Calculated properties

At the r2SCAN level, Ca diffusing by the vacancy mechanism in Zr (zirconium) [P6_3/mmc] (on the Zr sublattice, in a pair with one Zr vacancy) shows a μ(Ca) at the transition state of 0 Bohr magnetons, a relaxation volume at the saddle point of -3.6 Å^3 and a closest Ca-Zr contact in the saddle-point configuration of 3.19 angstrom.